Simulation summary

We ran HSE06 on Zr₅Se₈Te₂ (P3m1) ((0001) in-plane biaxial strain of -3%, no out-of-plane cell relaxation) and found that its calculated Eg is 0.00 eV.

We ran HSE06 on Y₅Ga₃N₈ (C222) and found that its calculated Eg is 2.19 eV.

When Nb₄ZnSnC₂ (P6̄m2) is calculated with BEEF-vdW, the calculated Eg is 0.00 eV.

When MgCd₂Hg₂S₅ (R3m) is calculated with HSE06, the calculated Eg is 1.42 eV.

We ran rSCAN on Ta₂Cr₃C₂N₃ (P3m1) (-0.75% (0001) biaxial strain) and found that its calculated Eg is 0.00 eV.

We ran r²SCAN on NiPd₇B₄ (Cm) (-2.4% [001] uniaxial strain, lateral dimensions fixed) and found that its calculated Eg is 0.00 eV.

We ran rSCAN on SbP (C2/m) (under 2 GPa) and found that its calculated Eg is 0.00 eV.

We ran HSE06 on InAl₆P₇ (R3m) (+2% [112̄0] uniaxial strain, lateral dimensions fixed) and found that its calculated Eg is 1.72 eV.

When Ba4Sn2Bi5 (P2/m) is calculated with HSE06, the calculated Eg is 0.00 eV.

We ran HSEsol on Nb₄Ru₄CN₃ (I4mm) and found that its calculated Eg is 0.00 eV.

When BaPtAs₂ (Cmcm) is calculated with r2SCAN-L, the calculated Eg is 0.00 eV.

We ran HSE06 on Cd2Mg4S5Se (P3m1) and found that its calculated Eg is 2.28 eV.

When wolframite-type InVO₄ (P2/c) is calculated with PBE0, the calculated Eg is 3.77 eV.

When TaS₂ (R3̄m) (+2.25% shear deformation between [112̄0] and [0001]) is calculated with HSE06+D3(BJ), the calculated Eg is 0.00 eV.

As measured, unstrained Cu2CdSiS4 (orthorhombic, Pmn21) has a band gap of 2.45 eV. We ran HSE06 on wurtz-stannite Cu₂CdSiS₄ ((010) in-plane biaxial strain of +1.5%, no out-of-plane cell relaxation) and found that its calculated Eg is 2.23 eV.

When Pt₂CuAl₄ (R3̄m) is calculated with r²SCAN, the calculated Eg is 0.00 eV.

When TiPt (R-3m) is calculated with r²SCAN, the calculated Eg is 0.00 eV.

When Lu₂Cu₂SrPbS₆ (Amm2) is calculated with HISS, the calculated Eg is 2.93 eV.

When Ba₃Ag₃AuIn₂ (Cm) is calculated with GGA-PBEsol, the calculated Eg is 0.00 eV.

When K₂IrBr₆ (Fm3̄m) is calculated with HSE06, the calculated Eg is 0.00 eV.

When Cs (Im-3m) is measured, the band gap is 0 eV (bcc, a metal, no gap). We ran GGA-PBEsol on Cs-I and found that its calculated Eg is 0.00 eV.

When Bi₂O₂Te (I4/mmm) (-0.5% uniaxial deformation along [110]) is calculated with HSE06, the calculated Eg is 0.29 eV.

We ran HISS on ZrCoSi (Pnma) (+3% biaxial strain in the (100) plane) and found that its calculated Eg is 0.00 eV.

When FeIr3 (Pm-3m) (+1.6% uniaxial strain along [001]) is calculated with LDA, the calculated Eg is 0.00 eV.